{"compound": "NaCaBe2(BO3)2F", "space_group": "No. 9", "method": "r²SCAN", "remark": "signs depend on the cell's orientation", "SHG coefficient d11 [pm/V]": 0.37, "SHG coefficient d32 [pm/V]": 0.26, "SHG coefficient d31 [pm/V]": -0.25, "SHG coefficient d13 [pm/V]": 0.21, "SHG coefficient d12 [pm/V]": 0.15, "SHG coefficient d33 [pm/V]": -0.03}
{"compound": "Cu4NiSi2S7", "space_group": "No. 1", "system": "for T = 300 K", "method": "r²SCAN", "median phonon MFP for thermal transport [nm]": 160, "median group velocity of heat-carrying phonons [km s⁻¹]": 3.3, "median phonon lifetime (heat-carrying modes) [ps]": 43}